HSE06 gives an O atom (bonded to 2 Si at 1.60 Å with an angle of 152°; 3.9 Å from the defect's centre; 2.6 Å into the amorphous SiO2 from the interface) at an O vacancy (charge 0; 3.9 Å into the amorphous SiO2 from the interface) in a stack of SiO2 layer on the (001) surface of silicon (remark: one small model of the interface) an intrinsic-atomic-orbital (IAO) charge of O (ground state) of -0.93 e.
HSE06 predicts that an O atom (bonded to 2 Si at 1.59 to 1.65 Å with an angle of 136°; 2.7 Å from the defect's centre; 0.6 Å into the amorphous SiO2 from the SiO2/HfO2 interface nearest the channel's upper face) at an O vacancy (charge 0; 2.7 Å into the amorphous SiO2 from the SiO2/HfO2 interface nearest the channel's upper face) in a stack of HfO2 on SiO2/Si(001) (remark: one small model of the interface) has an intrinsic-atomic-orbital (IAO) charge of O (ground state) of -0.90 e.